Simulation summary

crystal  symmetry  system  functional  remark  result
YAgSn2Se4  P2/m  electrons  r²SCAN + SOC  The undoped crystal's own electrons and holes change the coefficient by 10 μV/K or more up to 10¹⁸ per cm³ at 600 K and up to 10¹⁹ at 900 K, and the second set's often at heavier doping and lower temperature too. Those values, of which some even have their sign reversed, hang on the gap, and on giving electrons and holes the same relaxation time. r2SCAN usually makes a gap too narrow. HSE06 gives these bands a gap of 0.90 eV  thermoelectric power at 300 K and a carrier density of 1e+18 cm⁻³ -492 μV K⁻¹; thermoelectric power at 300 K and a carrier density of 1e+19 cm⁻³ -308 μV K⁻¹; thermoelectric power at 300 K and a carrier density of 1e+20 cm⁻³ -168 μV K⁻¹; thermoelectric power at 300 K and a carrier density of 1e+21 cm⁻³ -54 μV K⁻¹
Cs$_2$HgO$_2$  #139  valence-band holes  r²SCAN + SOC  -  thermoelectric power at 300 K and a carrier density of 1e+18 cm⁻³ 706 μV K⁻¹; thermoelectric power at 300 K and a carrier density of 1e+19 cm⁻³ 508 μV K⁻¹; thermoelectric power at 300 K and a carrier density of 1e+20 cm⁻³ 313 μV K⁻¹; thermoelectric power at 300 K and a carrier density of 1e+21 cm⁻³ 139 μV K⁻¹
ErAgS2  I41md  holes  r²SCAN + SOC  -  thermoelectric power at 300 K and a carrier density of 1e+18 cm⁻³ 580 μV K⁻¹; thermoelectric power at 300 K and a carrier density of 1e+19 cm⁻³ 383 μV K⁻¹; thermoelectric power at 300 K and a carrier density of 1e+20 cm⁻³ 194 μV K⁻¹; thermoelectric power at 300 K and a carrier density of 1e+21 cm⁻³ 44 μV K⁻¹
AlGaSrTe$_4$  #125  CB electrons  r²SCAN + SOC  -  thermoelectric power at 300 K and a carrier density of 1e+18 cm⁻³ -324 μV K⁻¹; thermoelectric power at 300 K and a carrier density of 1e+19 cm⁻³ -144 μV K⁻¹; thermoelectric power at 300 K and a carrier density of 1e+20 cm⁻³ -39 μV K⁻¹